First-principles data

Compound & Symmetry & System & Method & Remark & Result & experiment \\
\hline
Bi2Ir2SeS & P21 & - & HSE06 & - & maximum zone-centre phonon frequency ω_max of the modelled cell 328.0 cm^-1; mixing enthalpy with respect to P213 IrBiSe and P213 IrBiS 10.46 meV atom⁻¹ & - \\
NaTaO2 & P63/mmc & - & r²SCAN & - & E_form -2.44 eV per atom & - \\
NiRuHfSi2 & I-4m2 & - & PBEsol & - & lattice parameter a 3.785 Å; c-axis length 9.856 Å; ρ_calc 9.276 g/cm³; mean nearest-neighbour (NN) spacing 2.424 Å & - \\
GaCs2F5 & P4/mmm & - & PET-MAD-S 1.6 (machine-learned potential) & without LO-TO splitting & maximum zone-center phonon frequency (no LO-TO splitting) 505 cm^-1 & - \\
Zn3MgNa2Rb2As4 & Fmm2 & at a pressure of 4.5 GPa & PET-OMat-S+D3(BJ) (machine-learned potential) & - & average volume per atom 21.4 Å3/atom & - \\
LaSr2LiSe4 & P2/m & - & HISS & - & aggregate shear-wave velocity V_S 2.430 km s⁻¹; Debye temperature from elastic wave velocities 262.7 K & - \\
cadmium sulfide (CdS) & R3m & - & Hartree-Fock & - & calculated minimum direct band gap 8.491 eV & CdS (wurtzite, P63mc): band gap 2.5 eV \\
BeSrSbH & P3m1 & - & PBEsol & - & average volume per atom 18.4 Å3/atom & - \\